| crystal | symmetry | system | method | remark | result |
|---|---|---|---|---|---|
| elementary step CH2OH* + * → HCHO* + H* on NiAl(100) with Al termination | - | - | RPBE//rev-vdW-DF2 | - | activation energy from the adsorbed reactant 0.52 eV |
| rutile TiO2 | P42/mnm | Cr on Ti's site, charge +1, spin 1/2, about C1 symmetry, nucleus: Ti with 6 O at 1.92 to 2.00 Å, 2.96 Å from the atom with the most spin | HSE | hardly checked against measurements for such a metal | smallest-magnitude principal value of the ⁴⁷Ti hyperfine tensor -6.27 MHz; ⁴⁷Ti principal hyperfine coupling constant (intermediate in magnitude) -6.98 MHz; largest-magnitude principal value of the ⁴⁷Ti hyperfine tensor -8.40 MHz; core contribution to A_iso(⁴⁷Ti) 0.21 MHz |
| Al(CH3)3* on N(CH3)2-precovered Mo(110), 4.5 N(CH3)2 nm⁻² | - | surface cell area 1.12 nm² | r2SCAN+rVV10//rev-vdW-DF2 | a rough estimate, and no saddle | E_barrier for adlayer penetration, from the gas phase 0.51 eV |
| tetragonal (P42/nmc) Hf0.5Zr0.5O2 co-doped with 9.38 at.% La and 9.38 at.% P (cation basis) | - | stress-free, Hf13Zr13La3P3O64 SQS supercell, one configuration | r2SCAN+rVV10 | the tetragonal cell is distorted, and is tetragonal only on average | Q_Bader(La), mean 2.17 e; Q_Bader(Hf), mean 2.73 e; Q_Bader(Zr), mean 2.69 e; Q_Bader(P), mean 3.87 e; Q_Bader(O), mean -1.38 e |
| gas-phase silylation Ni(tmeda)Cl2 + SiH4 → Ni(tmeda)(SiH3)Cl + HCl | - | tmeda: tetramethylethylenediamine | transition-state theory with Eckart tunneling on ωB97M-V//ωB97X-D3(BJ) | not checked against measurements; needs a change of spin, so may be far slower | log10 of the per-collision reaction probability at 100 °C for the triplet pathway in the high-pressure limit -26.1; log10 of the per-collision reaction probability at 200 °C for the triplet pathway in the high-pressure limit -21.4; log10 of the per-collision reaction probability at 300 °C for the triplet pathway in the high-pressure limit -18.4; log10 of the per-collision reaction probability at 400 °C for the triplet pathway in the high-pressure limit -16.2 |
| initially clean W(110) surface with F at a coverage of 4.7 × 10¹⁴ cm⁻² | - | recoil ejection of WF from the surface, WF incl. shared ligands, outward surface-normal kick, 10 W-W, 1 W-F, 1 F-W surface bonds, W 1.52 Å below the top atom, 0.85 nm² cell, 0 K | r²SCAN | - | average net atomic charge (Bader) per F atom bonded to it before the recoil is applied -0.71 e; average net atomic charge (Bader) per W atom bonded to it before the recoil is applied 0.13 e |
| CH3CHCHN(CH3)CH3 on the θ-CuAl2(101) surface terminated by Al and Cu | - | - | rev-vdW-DF2 | - | change in zero-point energy upon adsorption 0.05 eV; Bader charge on the adsorbate (net) -0.10 e; adsorption-induced work function change at a coverage of one adsorbate per 1.41 nm² -0.91 eV; highest adsorbate normal-mode frequency (harmonic approximation) 3077 cm⁻¹ |
| rutile SnO2 | P42/mnm | In on Sn's site next to interstitial H, charge +1, spin 1/2, about C1 symmetry, nucleus: Sn with 6 O at 2.00 to 2.17 Å, 2.17 Å from the atom with the most spin | PBEsol on HSE06 geometries | the isotropic part lacks core polarization | isotropic ¹¹⁹Sn hyperfine coupling constant A_iso 124 MHz; anisotropic ¹¹⁹Sn hyperfine coupling constant b (A∥ = a + 2b) 2.68 MHz |
| cubic Y2O3 | Ia-3 | Bi on Y's site, on the Y site with 6 O neighbours at a mean 2.28 Å, net spin 0 μB at charge -2 and 1 μB at charge -3, in a metastable form at charge -3 | HSE | one charge is never the lowest (negative U); one charge would lose its carrier to a band; the host also self-traps holes; such energies were too low in their lab check | photon energy of vertical emission on hole capture at charge -3, if radiative 4.17 eV |
| S diffusion along the coincidence interface of Mo(001) with TiN(001) | - | coincidence-site match of 8:9 surface cells, θ = 45°, TiN strain -0.7%, -0.7% | GGA-PBEsol | the same calculation in r2SCAN missed its lab check; an idealized interface | activation enthalpy of diffusion in the [010] direction, including any defect formation enthalpy 1.85 eV; activation enthalpy of diffusion in the [-100] direction, including any defect formation enthalpy 1.85 eV; activation energy in the easiest direction minus the bulk value -1.26 eV; Qgb − Qv + E_seg (minimum over directions, E_seg < 0 for segregation) -3.65 eV |
| Al(N(CH3)2)2Cp adsorbed on Al/Ru-terminated RuAl(110) | - | - | rev-vdW-DF2 | an adsorbate's ring lies on the surface, and has nearly left its metal | change in zero-point energy upon adsorption 0.04 eV; adsorption-induced work function change at a coverage of one adsorbate per 1.77 nm² -0.86 eV; highest adsorbate normal-mode frequency (harmonic approximation) 3083 cm⁻¹ |
| GeSe with an amorphous structure | - | reaction Ge-Se + H2O → Ge-OH + H-Se of one molecule with one Ge-Se bond, single site chosen for a low-energy product: bond length 2.4 Å, Ge under attack with 4 Se neighbors, departing Se with 2 Ge neighbors and a bond angle of 94° | PBE0-D3(BJ) on r2SCAN+rVV10 geometries | the same calculation in r2SCAN+rVV10 missed its lab check on reaction energies; a learned potential made the glass | reaction energy relative to the gas-phase molecule and the pristine glass (negative = exothermic) 0.01 eV |
| amorphous In-Ga-Zn-O (In:Ga:Zn = 2:1:2) | - | O atom (bonded to 1 In, 2 Ga and 1 Zn; 2.84 Å from the defect) at interstitial H (charge -1; as H on metal; nearest metals Ga at 1.7 Å, In at 1.8 Å, Zn at 3.0 Å, In at 3.0 Å and Zn at 3.1 Å) | r²SCAN | not checked against measurements; a learned potential made the glass; usually not the lowest form at this charge; includes a lasting rearrangement of the glass; without the cell's charged background, about 0.2 eV higher per unit of positive charge; with the core hole its sign may differ | O 1s binding energy shift in the initial-state approximation, relative to the O mean in the pristine film 0.70 eV; initial-state O 1s core-level binding energy shift relative to the same atom in the defect-free structure -0.14 eV |
| α-cristobalite SiO2(101) slab with 4.9 single Si–OH groups per square nanometer of surface | - | reaction B-O-H* + GaMe3 → B-O-GaMe2* + CH4 (next cycle's ligand exchange; following O-H* + BCl3 → O-BCl2* + HCl and then O-BCl2* + H2O → O-BCl(OH)* + HCl and then O-BCl(OH)* + H2O → O-B(OH)2* + HCl; the grafted B is bonded to one O of the surface), 1.63 nm² supercell | transition-state theory on r2SCAN+rVV10 | this method missed its lab check on barriers | decadic logarithm of the rate of passage over the barrier (s⁻¹ per empty site) starting from gas at 1 Torr and 100 °C -0.9; decadic logarithm of the rate of passage over the barrier (s⁻¹ per empty site) starting from gas at 1 Torr and 200 °C -0.7; decadic logarithm of the rate of passage over the barrier (s⁻¹ per empty site) starting from gas at 1 Torr and 300 °C -0.6; decadic logarithm of the rate of passage over the barrier (s⁻¹ per empty site) starting from gas at 1 Torr and 400 °C -0.5; lg(k/s⁻¹) for passage over the barrier from the adsorbed state at 100 °C 1.2; lg(k/s⁻¹) for passage over the barrier from the adsorbed state at 200 °C 3.7 |
| amorphous In-Ga-Zn oxide (In:Ga:Zn = 2:1:3) | - | In atom (bonded to 5 O; to 6 O without the defect; 2.36 Å from the defect) at an O vacancy (charge 0; the missing O was bonded to 2 In and 2 Zn; nearest metals In at 1.3 Å, Zn at 2.1 Å, In at 2.4 Å, Zn at 3.1 Å and Zn at 3.1 Å) | r²SCAN | such values missed their lab check, which had only other elements; a learned potential made the glass | QCC C_Q for In-115 149 MHz; quadrupolar asymmetry 0.64 |
| Pca2_1 Hf0.5Zr0.5O2(111) ferroelectric capacitor with Pt(111) electrodes under short-circuit boundary conditions | - | 6 cation planes thick, ordered alloy, fcc Pt strained to fit the film, abrupt single-domain model, polarization counted from cubic fluorite, with 1 O added for each outermost cation at its top interface, polarized away from the top interface | r2SCAN+rVV10 | not checked against measurements; an electrode reconstructed; an electrode reconstructed in the reference capacitor | change in conduction band offset at the top electrode relative to the stoichiometric interface 0.66 eV |